At the r2SCAN+rVV10 level, NpCe3Tl4S8 [R-3m] shows a shortest Np–S distance of 2.82 Å, a shortest Ce–S distance of 2.86 Å and a shortest Tl–S distance of 3.24 Å. According to DFT (r2SCAN), PtNiMn6 [P4/mmm] has a shortest Mn–Mn distance of 2.65 Å, a shortest Mn–Ni distance of 2.65 Å and a shortest Mn–Pt distance of 2.65 Å. According to DFT (r2SCAN), Pd2KP2 [C2/m] has a shortest Pd–P distance of 2.37 Å and a shortest K–P distance of 3.32 Å. At the DFT (r2SCAN) level, Hf6P2S [C2/m] shows a shortest Hf–S distance of 2.47 Å and a shortest Hf–P distance of 2.66 Å. According to r2SCAN+rVV10, GaGe2Sb [I-42d] has a shortest Ga–Ge distance of 2.46 Å and a shortest Ge–Sb distance of 2.66 Å. At the r2SCAN+rVV10 level, ZrNa2GeTe4 [P2/m] shows a shortest Zr–Te distance of 2.90 Å, a shortest Ge–Te distance of 2.94 Å and a shortest Na–Te distance of 3.17 Å. At the DFT (r2SCAN) level, Cu3Zn3As4O16 [P21/c] shows a shortest As–O distance of 1.65 Å, a shortest Zn–O distance of 1.90 Å and a shortest Cu–O distance of 1.91 Å. According to DFT (r2SCAN), FeMnTiSb [F-43m] has a shortest Mn–Sb distance of 2.71 Å, a shortest Ti–Fe distance of 2.71 Å and a shortest Ti–Mn distance of 2.71 Å. At the DFT (r2SCAN) level, Au2CuCa2 [Immm] shows a shortest Cu–Au distance of 2.63 Å and a shortest Ca–Au distance of 3.04 Å. According to DFT (r2SCAN), Ru4VZr5 [P4/mmm] has a shortest Zr–Ru distance of 2.82 Å and a shortest Zr–V distance of 2.90 Å. According to r2SCAN+rVV10, BeDyCsSe3 [P21/m] has a shortest Be–Se distance of 2.20 Å, a shortest Dy–Se distance of 2.81 Å and a shortest Cs–Se distance of 3.57 Å. According to r2SCAN+U, ZnMo8O10 [I41] has a shortest Zn–O distance of 1.93 Å and a shortest Mo–O distance of 2.06 Å.